Computed values

When Ba3Ag2Ga4 in C2/m is calculated with DFT-r2SCAN, the magnetic moment is 0.0 μ_B/atom.
When MnNi5Al4 in P4/mmm is calculated with DFT-r2SCAN, the magnetic moment is 0.5 μ_B/atom.
When La₂MgCo in C2/m, No. 12 is calculated with DFT-r2SCAN, the magnetic moment is 0.0 μ_B/atom.
We ran DFT-r2SCAN on La3Cu2 in I4/mmm and found that its magnetic moment is 0.1 μ_B/atom.
When TlScVCl6 in P-31c is calculated with r2SCAN+U+rVV10, the magnetic moment is 0.0 μ_B/atom.
When LaPd₃Rh₄O₁₂ in Im3̄, No. 204 is calculated with DFT-r2SCAN, the magnetic moment is 0.0 μ_B/atom.
When Na3MnNp2N6 in C2/m is calculated with DFT-r2SCAN, the magnetic moment is 0.0 μ_B/atom.
When Tl₃Rh₃NpS₈ in R3̄m, No. 166 is calculated with DFT-r2SCAN, the magnetic moment is 0.2 μ_B/atom.
We ran r2SCAN+U on Cu₂AlF₆ in Pnnm, No. 58 and found that its magnetic moment is 0.1 μ_B/atom.
When SrGd₂F₈ in C2/m, No. 12 is calculated with DFT-r2SCAN, the magnetic moment is 0.0 μ_B/atom.
When ThMoB₄ in Cmmm, No. 65 is calculated with DFT-r2SCAN, the magnetic moment is 0.1 μ_B/atom.
We ran DFT-r2SCAN on MnAm₆Si₂S₁₄ in P3, No. 143 and found that its magnetic moment is 1.8 μ_B/atom.
When CuPdZr₂F₁₁ in C2/m, No. 12 is calculated with DFT-r2SCAN, the magnetic moment is 0.1 μ_B/atom.
We ran DFT-r2SCAN on La₂Mn₁₂GaGe₁₁ in Cm, No. 8 and found that its magnetic moment is 0.0 μ_B/atom.
We ran DFT-r2SCAN on Li₃Ce₂ThSe₆ in C2/m, No. 12 and found that its magnetic moment is 0.0 μ_B/atom.
When Li₄PdSbO₆ in C2, No. 5 is calculated with DFT-r2SCAN, the magnetic moment is 0.0 μ_B/atom.
We ran DFT-r2SCAN on V₁₁Ge₈ in Pnma, No. 62 and found that its magnetic moment is 0.0 μ_B/atom.
When SrCrN₃ in P2₁/m, No. 11 is calculated with DFT-r2SCAN, the magnetic moment is 0.2 μ_B/atom.
We ran DFT-r2SCAN on GdY₂SbO₇ in Cmcm, No. 63 and found that its magnetic moment is 0.0 μ_B/atom.
We ran r2SCAN+rVV10 on ordered Na₁.₅Li₀.₅PaSe₃ in C2/m, No. 12 and found that its magnetic moment is 0.0 μ_B/atom.
We ran r2SCAN+rVV10 on Rb₂CeSnTe₄ in P2/m, No. 10 and found that its magnetic moment is 0.1 μ_B/atom.
We ran r2SCAN+rVV10 on Cs₃Sc₂ZrTe₆ in C2/m, No. 12 and found that its magnetic moment is 0.0 μ_B/atom.
When Ti₃VO₈ in C222, No. 21 is calculated with r2SCAN+U, the magnetic moment is 0.1 μ_B/atom.
When Ba6SnGe2 in Immm is calculated with DFT-r2SCAN, the magnetic moment is 0.0 μ_B/atom.